The (11$\bar{2}$0) surface plane of Ba$_{2}$SrZn$_{2}$Ga$_{2}$ (space group R$\bar{3}$m) (t$_{film}$ = 4.5 Å) was studied in optB88-vdW (remark: doubtful), where its E$_{vac}$ − E$_{F}$ equals 2.8 eV.
Within r2SCAN, the (10-10) surface of DyAgPb (space group P63mc) (4.1 Å film) is found to have a density of states N(E) averaged over approximately E$_{F}$ ± 0.2 eV of 1.506 states/eV per atom, a spin polarization near E$_{F}$ of -74.39 % and a largest single-site spin moment (m$_{max}$) of 4.554 μ_B.
Within r2SCAN+SOC, the (100) surface plane of Zr$_{2}$PtGe$_{2}$ (space group P4/mbm) (t$_{film}$ = 9.8 Å) (remark: doubtful: it includes the strain energy of another functional's geometry) is found to have a surface energy σ of 1.6 J/m2.
The (100) surface plane of Hg$_{5}$SeTe$_{4}$ (space group I$\bar{4}$) (t$_{film}$ = 10.2 Å) was studied in LDA, where its theoretical band gap equals 1.3 eV.
Within r2SCAN, YPtAg (space group Cmcm) is found to have a mean atomic volume of 20 Å³/atom.
Within HSE06, the (110) surface plane of SrMg$_{3}$La$_{2}$ (space group P4/mmm) (t$_{film}$ = 11.3 Å) is found to have an E$_{vac}$ − E$_{F}$ of 3.0 eV.
A Ti-for-Si substitution (Ti$_{Si}$) in TaSi$_{2}$ (space group P3$_{2}$12) (1 out of 18) was studied in PBEsol, where its density of states N(E) averaged over approximately E$_{F}$ ± 0.4 eV equals 0.338 states/eV per atom.
The (11$\bar{2}$0) surface plane of La$_{2}$CoAlO$_{6}$ (space group R$\bar{3}$) (t$_{film}$ = 5.4 Å) was studied in r2SCAN, where its electron affinity χ equals 4.7 eV.
Ca$_{2}$PdCuP$_{2}$ (space group Amm2) was studied in r2SCAN, where its mean atomic volume equals 19 Å³/atom.
The (001) surface of FrSnTe3 (space group P-1) (7.1 Å film) was studied in r2SCAN+D3(BJ)-ATM, where its electron affinity χ equals 3.0 eV.
The (111) surface plane of RhNi$_{3}$ (space group Pm$\bar{3}$m) (t$_{film}$ = 8.2 Å) was studied in PBEsol (remark: doubtful), where its density of states N(E) averaged over approximately E$_{F}$ ± 0.2 eV equals 1.777 states/eV per atom.
Within TM, a neutral Sr-on-Ba antisite defect (Sr$_{Ba}$) in Ba$_{2}$SrAg$_{6}$ (space group P$\bar{3}$1m) (pure-element reservoirs, 27-atom supercell) (remark: doubtful: it includes the strain energy of another functional's geometry) is found to have a formation energy of 0.1 eV.
Within HSE06, the (100) surface of HgZnSe2 (space group Pna21) (7.2 Å film) is found to have a surface energy σ of 0.2 J/m2.
Within rev-vdW-DF2, anti-NiAs-type NbN is found to have a density of states N(E) averaged over approximately E$_{F}$ ± 0.4 eV of 0.216 states/eV per atom.
The (100) surface plane of K$_{2}$NaNbSe$_{4}$ (space group I$\bar{4}$2m) (t$_{film}$ = 15.9 Å) was studied in TPSS (remark: doubtful: the cells may differ in a second way, such as a distortion that only some of them made, so their differences needn't come from the stated change), where its valence band maximum below the vacuum level equals 5.7 eV.
The (101) surface plane of AgAlSe$_{2}$ (space group P4$_{2}$/m) (t$_{film}$ = 12.9 Å) was studied in PBEsol, where its surface energy σ equals 0.4 J/m2.